DFT results

According to r2SCAN+rVV10, Tl$_{2}$TeCl$_{6}$ (#225) has a calculated density of 4.97 g/cm^3, a decomposition energy ΔE$_{d}$ (compound minus competing phases) of -45 meV/atom and a cohesive energy E$_{c}$ of 2.71 eV atom⁻¹. At the r²SCAN level, SnCuTh (#187) shows a calculated density of 9.63 g/cm^3 and a cohesive energy E$_{c}$ of 4.87 eV atom⁻¹. At the r²SCAN level, Zr3O4F4 (Cmmm) shows a calculated density of 4.50 g/cm^3 and a cohesive energy E$_{c}$ of 6.76 eV atom⁻¹. At the r²SCAN level, La2Ni2In (Cmmm) shows a calculated density of 7.33 g/cm^3, a decomposition energy ΔE$_{d}$ (compound minus competing phases) of -12 meV/atom, a cohesive energy E$_{c}$ of 4.37 eV atom⁻¹ and a N(E$_{F}$) of 0.65 per eV per atom. According to r2SCAN+rVV10, BiPbO$_{2}$Cl (#107) has a calculated density of 8.41 g/cm^3, a decomposition energy ΔE$_{d}$ (compound minus competing phases) of 9 meV/atom and a cohesive energy E$_{c}$ of 4.02 eV atom⁻¹. Experimentally, BiPbO2Cl (perite, Cmcm) has a density of 8.16 g/cm³. At the r²SCAN level, PtLaSb (#216) shows a calculated density of 9.46 g/cm^3, a decomposition energy ΔE$_{d}$ (compound minus competing phases) of 43 meV/atom and a cohesive energy E$_{c}$ of 5.35 eV atom⁻¹. According to r²SCAN, CsSbCO$_{3}$F$_{2}$ (#2) has a calculated density of 3.84 g/cm^3, a decomposition energy ΔE$_{d}$ (compound minus competing phases) of -4 meV/atom and a cohesive energy E$_{c}$ of 4.65 eV atom⁻¹. According to r²SCAN, In$_{2}$MgSi$_{2}$O$_{8}$ (#14) has a calculated density of 4.61 g/cm^3 and a cohesive energy E$_{c}$ of 5.54 eV atom⁻¹.